First-principles data

AgLiS₆Ta₂ (R3) by DFT-r2SCAN => density 5.599 g/cc, nearest-neighbor distance averaged over all atoms 2.359 Å, a 6.368 Å, c-axis length 16.95 Å, mean first-shell distance at the S site 2.521 Å
AsGe₄Li₄P₃ (R3m) by DFT-r2SCAN => density 3.494 g/cc, nearest-neighbor distance averaged over all atoms 2.516 Å, a 7.235 Å, c-axis length 15.29 Å, average distance from P to its 6 nearest neighbors 2.568 Å, average distance from As to its 6 nearest neighbors 2.617 Å